We ran transition-state theory on rev-vdW-DF2//r2SCAN+rVV10 (no better than guessing on published processes) on the initial uptake of tetrakis(dimethylamido)hafnium with no inhibitor on bare W(110) versus aminated monoclinic HfO2(001), with 3.8 bridging NH2 and 3.8 bridging OH per nm² (precursor pressure of 10 Pa) (remark: this method missed its lab check on sticking probabilities; first steps on ideal surfaces, not a film's selectivity; the slab has a lower form; this approach missed its lab check on selectivity; uptake on W(110) may be too high) and found that its log10 of the uptake rate on W(110) over that on nitrided HfO2 (150 °C) is 1.5, its log10 of the uptake rate on W(110) over that on nitrided HfO2 (250 °C) is 3.1 and its log10 of the uptake rate on W(110) over that on nitrided HfO2 (350 °C) is 4.2.